- anhydrous calcium sulfate (CaSO₄) (F4̄3m), (110) facet, t_film = 6.0 Å: PBE+D4 (remark: doubtful: it includes the strain energy of another functional's geometry) surface energy per unit area 0.22 J m⁻²